Rb₄TeSe [P4/mmm]
functional: r2SCAN+rVV10
E_form: -1.22 eV per atom

Ag₄Au₄Te [I4/mmm]
functional: r2SCAN
E_form: 0.01 eV per atom

HfPd₃Ga₂ [P3̄m1]
functional: r2SCAN
E_form: -0.67 eV per atom

LaPd₂Ag₃ [P6/mmm]
functional: r2SCAN
E_form: -0.42 eV per atom

Zr2Ta [Cm]
functional: r2SCAN
E_form: 0.13 eV per atom

Mn₅Co [C2/m]
functional: r2SCAN
E_form: -0.09 eV per atom

Tl₆MnBr₈ [Fm3̄m]
functional: r2SCAN+U+rVV10
E_form: -0.97 eV per atom

C₁₁H₁₄O₄ [P2₁]
functional: r2SCAN+rVV10
E_form: -0.32 eV per atom

TlCu2Te2 [I4/mmm]
functional: r2SCAN
E_form: -0.20 eV per atom
expt.: formation enthalpy = -94.3 kJ/mol (298 K, EMF)

Y₅O₄(SeO₃)₂Cl₃ [C2/m]
functional: r2SCAN
E_form: -2.84 eV per atom

NbMo2 [I4/mmm]
functional: r2SCAN
E_form: -0.11 eV per atom

Sr₄Nb₂O₉ [Immm]
functional: r2SCAN
E_form: -3.12 eV per atom

SrO [P63/mmc]
functional: r2SCAN
E_form: -2.88 eV per atom
expt.: SrO (Fm-3m): formation enthalpy = -592 kJ/mol, or -3.07 eV/atom (298 K)

C₂₀H₁₄F₄I₂N₄O₂ [P1̄]
functional: r2SCAN+rVV10
E_form: -0.24 eV per atom

CsAg₂SnCl₈ [P1̄]
functional: r2SCAN+rVV10
E_form: -1.17 eV per atom

La₂RhIrGe₂ [Pmc2₁]
functional: r2SCAN
E_form: -0.92 eV per atom

LiEu₂RhN₂ [Pmmm]
functional: r2SCAN
E_form: -0.80 eV per atom

SrPdTl₂ [Cmcm]
functional: r2SCAN
E_form: -0.49 eV per atom

Eu₃US₆ [R3̄]
functional: r2SCAN+rVV10
E_form: -2.11 eV per atom

LiHoSn [P6₃mc]
functional: r2SCAN
E_form: -0.74 eV per atom

Cr₂FeRhN [Pmm2]
functional: r2SCAN
E_form: -0.26 eV per atom

SrNp₂N₄ [Cmcm]
functional: r2SCAN
E_form: -1.40 eV per atom

TlSnAsF6 [P3]
functional: r2SCAN+rVV10
E_form: -2.25 eV per atom

IrPtGe₂ [Pmc2₁]
functional: r2SCAN
E_form: -0.46 eV per atom

ZnAl₁₄Si [Amm2]
functional: r2SCAN
E_form: 0.06 eV per atom

Cs₂KUTe₄ [P2/m]
functional: r2SCAN+rVV10
E_form: -1.13 eV per atom

CsKSiSe₃ [C2/m]
functional: r2SCAN+rVV10
E_form: -1.16 eV per atom

Sc₃CoRuGa₄ [P6̄]
functional: r2SCAN
E_form: -0.62 eV per atom

RbAg₅F₈ [C2/m]
functional: r2SCAN
E_form: -1.47 eV per atom

Y₅Se₂S₅ [C2/m]
functional: r2SCAN
E_form: -2.31 eV per atom

Ba₂Mg₆PdGa [R3̄m]
functional: r2SCAN
E_form: -0.26 eV per atom

Li2MnBr5 [Cm]
functional: r2SCAN+U+rVV10
E_form: -1.26 eV per atom